We ran PBEsol on HSE06 geometries on nickel at the lanthanum position in hexagonal La2O3 (space group #164) (charge state -1, S = 1, approximately C_3v symmetry) and found that its net spin on all the La atoms is 0.02 electrons, its net spin on all the Ni atoms is 1.56 electrons and its net spin on all the O atoms is 0.41 electrons.